Simulation summary

When Rh3Cu6InSn2 (C2/m) is calculated with vdW-DF-cx, the density of states within about 0.4 eV of the Fermi level is 0.379 states/eV per atom.
When D019 MoRh3 is calculated with DFT (LDA), the density of states within about 0.4 eV of the Fermi level is 0.783 states/eV per atom.
When Cu3Rh (Immm) is calculated with hybrid DFT (HSE06), the density of states within about 0.4 eV of the Fermi level is 0.402 states/eV per atom.
We ran DFT (r2SCAN) on CrFeV2 (C2) and found that its density of states within about 0.4 eV of the Fermi level is 0.842 states/eV per atom and its highest zone-centre vibration of the computed cell is 337.9 cm⁻¹.
When VMoSiGe3 (Cm) is calculated with DFT (LDA), the density of states within about 0.4 eV of the Fermi level is 0.372 states/eV per atom.
When Ag3Hf2TiZr6 (Cmmm) (+3% biaxial strain in the (001) plane) is calculated with DFT (r2SCAN), the density of states within about 0.4 eV of the Fermi level is 0.871 states/eV per atom, the energy relative to the unstrained cell is 11.24 meV/atom and the mean in-plane stress, positive in tension is 2.640 GPa.
When Zn2Ge (Fm-3m) is calculated with r²SCAN+D3(BJ)-ATM, the density of states within about 0.4 eV of the Fermi level is 0.190 states/eV per atom.
We ran DFT (LDA) on Cu2Ta (Fmmm) and found that its density of states within about 0.4 eV of the Fermi level is 0.691 states/eV per atom and its highest zone-centre vibration of the computed cell is 250.7 cm⁻¹.
We ran DFT (PBEsol) on Cd7S5SeTe (R3m) and found that its density of states within about 0.4 eV of the Fermi level is 0.132 states/eV per atom.
When AlCW2 (Cm) is calculated with SG4, the density of states within about 0.4 eV of the Fermi level is 0.618 states/eV per atom.
We ran hybrid DFT (HSE06) on Al6Ga3Hf2Zr (Fmmm) (+1.6% biaxial strain in the (001) plane) and found that its density of states within about 0.4 eV of the Fermi level is 0.247 states/eV per atom, its energy relative to the unstrained cell is 7.909 meV/atom and its mean in-plane stress, positive in tension is 4.375 GPa.
When CoNi7Ti4 (P2/m) is calculated with TM, the density of states within about 0.4 eV of the Fermi level is 1.271 states/eV per atom.
We ran r²SCAN+D4 on Ba3GaO (Pm-3m) and found that its density of states within about 0.4 eV of the Fermi level is 0.772 states/eV per atom.
When In7PbSn (P312) is calculated with DFT (r2SCAN), the density of states within about 0.4 eV of the Fermi level is 0.438 states/eV per atom, the highest zone-centre vibration of the computed cell is 101.5 cm⁻¹ and the energy of mixing from In7Sn2 and In7Pb2 in the P-31m structure is 1.186 meV/atom.
We ran DFT (PBEsol) on SeV (Pnma) and found that its density of states within about 0.4 eV of the Fermi level is 0.889 states/eV per atom.
When F8InPt2 (C2/m) is calculated with DFT (r2SCAN), the density of states within about 0.4 eV of the Fermi level is 0.230 states/eV per atom.